Computed values

Within r²SCAN, monoclinic Pd3Au2In2 (C2/m, monoclinic) is found to have an electrons per atom (filled shells, In 5p) of 2.1 and a band centre from the Fermi level (filled shells, In 5p) of -3.93 eV.